Simulation summary

K2SO4(010) on top of PbF2(110) by r2SCAN+rVV10 with HSE06 band edges => VBO (film relative to the substrate) -0.0802 eV, CBO (film relative to the substrate) 2.07 eV